First-principles data

Hf2Ti3C2N3 (space group R-3m), Sn at the Hf position, 1 in 8 by r2SCAN meta-GGA (remark: doubtful) -> substitution energy 6.33 eV
VBa2N3 (space group Cmce), Ge at the N position (site 2 of 3), 1 in 12 by DFT-LDA (remark: doubtful: it includes the strain energy of another functional's geometry) -> substitution energy 3.53 eV
alpha-SrSiO3, Se at the Si position (site 2 of 2), 1 in 6 by MS0 (remark: doubtful: it includes the strain energy of another functional's geometry) -> substitution energy 7.90 eV
Al2Ta3Zr3C4 (space group P3m1), Sn at the Al position (next to 6 Al, 3 Ta and 3 Zr), 1 in 6 by r2SCAN-L (remark: doubtful: it includes the strain energy of another functional's geometry) -> substitution energy -0.08 eV
chalcopyrite ZnSiAs2, Ru at the Si position, 1 in 8 by r2SCAN meta-GGA -> substitution energy 1.33 eV
ScNaRb2Br6 (space group I4/m), Te at the Br position (2-fold site), 1 in 30 by DFT (PBEsol) -> substitution energy 3.13 eV
AlAgZr2 (space group P4/mmm), Zn at the Al position, 1 in 8 by PET-MAD-S 1.6 (machine-learned potential) -> substitution energy 0.47 eV
Au2Cu4Sn3Bi3 (space group P3m1), Ag substituting for Au (next to 6 Bi and 2 Cu), 1 in 6 by r2SCAN meta-GGA -> substitution energy 0.31 eV
NiCo5Ir (space group I4mm), In at the Ir position, 1 in 5 by r2SCAN meta-GGA -> substitution energy 0.04 eV
V2ZrO7 (space group Pa-3), Pt at the Zr position, 1 in 4 by DFT (PBEsol) -> substitution energy 9.56 eV
AlIn2PSb2 (space group I-4m2), Pb at the Al position, 1 in 5 by HSE06 hybrid DFT (remark: doubtful: it includes the strain energy of another functional's geometry) -> substitution energy 1.59 eV
Al4CuRh3La2 (space group P-4m2), Mn at the Rh position (4-fold site), 1 in 12 by r2SCAN meta-GGA -> substitution energy 1.71 eV
Nb5As4 (space group I4/m), Cr at the Nb position (12-fold site), 1 in 15 by BEEF-vdW -> substitution energy 0.96 eV
MgSiO3 perovskite, As at the O position (4-fold site), 1 in 24 by PBEsol+D3(BJ) (remark: doubtful: it includes the strain energy of another functional's geometry) -> substitution energy 10.99 eV
RuC4O4 (space group Ibam), B at the C position (site 1 of 2), 1 in 16 by rVV10 -> substitution energy -0.18 eV
Zr2SnS6 (space group P-3m1), Se substituting for S (site 3 of 3), 1 in 24 by DFT-LDA (remark: doubtful: it includes the strain energy of another functional's geometry) -> substitution energy 0.71 eV
InZr4N2 (space group Cmcm), Cd at the In position, 1 in 4 by r2SCAN+D3(BJ)-ATM (remark: doubtful: it includes the strain energy of another functional's geometry) -> substitution energy 0.46 eV
zeta′-SnAu5, Be at the Sn position, 1 in 4 by r2SCAN meta-GGA (remark: doubtful) -> substitution energy 0.22 eV
SrPO3F (space group P21/c), S substituting for F, 1 in 4 by DFT-LDA (remark: doubtful: it includes the strain energy of another functional's geometry) -> substitution energy 5.66 eV
AlSb (space group F-43m), Cl at the Sb position, 1 in 16 by mBEEF (remark: doubtful: it includes the strain energy of another functional's geometry) -> substitution energy 2.02 eV
tetragonal PbTiO3 (space group P4mm), Si substituting for Pb, 1 in 8 by PET-OMat-S (machine-learned potential) -> substitution energy 0.01 eV
ZnSiO3 (space group Ibam), As substituting for Zn, 1 in 8 by HSE06 hybrid DFT (remark: doubtful: it includes the strain energy of another functional's geometry) -> substitution energy 4.60 eV
NiAgCu2 (space group P4/mmm), Al substituting for Ni, 1 in 8 by r2SCAN meta-GGA -> substitution energy -1.35 eV
AlB2 (space group P6/mmm), F at the B position, 1 in 36 by DFT-LDA (remark: doubtful: it includes the strain energy of another functional's geometry) -> substitution energy 1.01 eV